zinc-blende GaAs in F-43m, Fe interstitial, charge +1, spin 3/2, about C3v symmetry, nucleus: As with 4 Ga at 2.39 to 2.46 Å, 5.01 Å from the atom with the most spin by r2SCAN on HSE06 geometries -> ⁷⁵As nuclear quadrupole coupling constant 36.9 MHz, net unpaired spin inside the atomic Voronoi polyhedron 0.008 electrons